First-principles data

* In4BSb5 (Imm2), +0.5% biaxial strain in the (001) plane: PET-OMAD-S (machine-learned potential) lowest optical phonon at the zone centre (negative if imaginary) 31.39 cm⁻¹
* Cd2MgS3 (P-3m1): PBEsol lowest optical phonon at the zone centre (negative if imaginary) 79.02 cm⁻¹, mean lattice thermal conductivity at 300 K 2.172 W/(m K), lattice thermal conductivity across the c axis at 300 K 2.233 W/(m K), lattice thermal conductivity along the c axis at 300 K 2.050 W/(m K), mean lattice thermal conductivity at 300 K with a single isotope of each element 2.180 W/(m K)
* AlCo2Ti2 (Immm): r2SCAN lowest optical phonon at the zone centre (negative if imaginary) 109.0 cm⁻¹
* β-barium fluorozirconate, +3% biaxial strain in the (001) plane: PET-OMat-S (machine-learned potential) lowest optical phonon at the zone centre (negative if imaginary) -32.81 cm⁻¹
* NaLiZnS2 (P3m1): PBEsol lowest optical phonon at the zone centre (negative if imaginary) 107.6 cm⁻¹, mean lattice thermal conductivity at 300 K 3.303 W/(m K), lattice thermal conductivity across the c axis at 300 K 4.045 W/(m K), lattice thermal conductivity along the c axis at 300 K 1.819 W/(m K), mean lattice thermal conductivity at 300 K with a single isotope of each element 3.354 W/(m K)
* PbSnHg2As4 (I-42m), on the lattice of Hg2SnGeAs4: SevenNet-0 (machine-learned potential) lowest optical phonon at the zone centre (negative if imaginary) 14.79 cm⁻¹
* Zn2HgSeTe2 (Imm2), +1% uniaxial strain along [010], other dimensions held: PET-MAD-S 1.6+D3(BJ) (machine-learned potential) lowest optical phonon at the zone centre (negative if imaginary) 26.34 cm⁻¹
* Al2CuAsS2 (I-4m2): N12 lowest optical phonon at the zone centre (negative if imaginary) 75.48 cm⁻¹
* WNbSiGe (Pmm2): PBEsol lowest optical phonon at the zone centre (negative if imaginary) 45.72 cm⁻¹, electron-phonon coupling constant λ 0.525, electrons' mean free path at 300 K 5.401 nm
* HgCu2GeS2Te2 (Fmm2), +1.6% biaxial strain in the (010) plane: PET-OMat-S (machine-learned potential) lowest optical phonon at the zone centre (negative if imaginary) 17.98 cm⁻¹
* Bi2TbLi3 (P-3m1): PBEsol lowest optical phonon at the zone centre (negative if imaginary) 66.80 cm⁻¹
* HfPbK2Te4 (P2/m), at 2 GPa: PBEsol lowest optical phonon at the zone centre (negative if imaginary) 33.97 cm⁻¹
* Sb2Al3P5 (I-4m2), at 3 GPa: PBEsol lowest optical phonon at the zone centre (negative if imaginary) -45.11 cm⁻¹
* TiHf2Pb3O9 (P3m1): PBEsol lowest optical phonon at the zone centre (negative if imaginary) 26.64 cm⁻¹, mean electronic relative permittivity 6.548, long-wavelength refractive index (mean over directions) 2.559, birefringence (extraordinary less ordinary index) -0.077
* Al3PtCu2 (Cmmm): PET-OMat-S (machine-learned potential) lowest optical phonon at the zone centre (negative if imaginary) 56.71 cm⁻¹
* Be3Hg2ZnSe6 (P3m1): PBEsol lowest optical phonon at the zone centre (negative if imaginary) 12.80 cm⁻¹